Calculated properties

| Formula | Case | Theory | Remark | Result |
|---|---|---|---|---|
| V_O with added H near the a-Al₂O₃/a-In₃GaZn₂O₈ interface | within non-crystalline Al₂O₃, 5.2 Å from interface no. 1 | HSE06 hybrid DFT | one site in one model; one charge is only metastable; the passivant doesn't stay bonded at the defect; includes a wider rearrangement of the stack; this method missed its lab check | Fermi level above the amorphous In₃GaZn₂O₈ VBM at which charge states +3 and +1 have equal formation energy 2.94 eV |
| vacant O site near the boundary between non-crystalline HfO₂ and non-crystalline In₃GaZn₂O₈ | within non-crystalline In₃GaZn₂O₈, 6.4 Å from interface no. 1 | r2SCAN meta-GGA | one site in one model; one charge is only metastable; the glass itself may hold the carrier; a lower structure may be missing; the same calculation in HSE06 missed its lab check | Fermi level above the amorphous In₃GaZn₂O₈ VBM at which charge states +2 and 0 have equal formation energy 1.85 eV |